AMSET without the carriers' screening of phonons (r²SCAN's bands fitted to HSE06's, with spin-orbit coupling) run on AgZnGaTe3 (No. 20), temperature: 600, bands: hse06, carriers: holes, doping: 19 finished: μh (AMSET, 600 K) = 52 cm²/(V s), hole mobility μh at 600 K along the second-highest-mobility axis (AMSET) = 52 cm²/(V s), Fröhlich scattering fraction for holes in the impurity-free crystal at 600 K = 94 %, polar optical phonon scattering rate of holes in the pure crystal at 600 K = 60.5 per ps, AMSET carrier mobility at a p-type doping level of 10¹⁹ cm⁻³ and T = 600 K = 40 cm²/(V s), σ (p = 10¹⁹ cm⁻³, 600 K, AMSET) = 65 S/cm
AMSET without the carriers' screening of phonons (r²SCAN's bands fitted to HSE06's, with spin-orbit coupling) run on BaCaSn (No. 62) finished: μh (AMSET, 600 K) = 8 cm²/(V s), AMSET-calculated p-type power factor maximized over carrier concentration at 600 K = 6.3 μW/(cm K²), thermoelectric power from AMSET for 10¹⁹ holes/cm³ at 600 K = 423 μV K⁻¹, p-type zT_max at 600 K for an assumed κ_lat = 0.33, hole mobility μh at 600 K along the second-highest-mobility axis (AMSET) = 11 cm²/(V s), polar optical phonon scattering rate of holes in the pure crystal at 600 K = 205.5 per ps